First-principles data

| crystal | case | theory | remark | quadrupole coupling C_Q of ¹⁷O [MHz] |
|---|---|---|---|---|
| a-InGaZnO4 at a low density of 4.75 g/cm³ | O atom (bonded to 3 In and 1 Zn; 3.35 Å from the defect) at interstitial H (charge -1; as a hydroxyl; nearest metals In at 2.7 Å, In at 2.8 Å, In at 2.8 Å, Ga at 2.8 Å and Ga at 2.9 Å) | LAK on r²SCAN geometries | such values missed their lab check; a learned potential made the glass; it may ionize in a larger cell; metals trap two of the electrons, and in HSE06 such forms are almost never as stable as charge +1; includes a lasting rearrangement of the glass; the sign means little, as η is near 1 | 1.62 |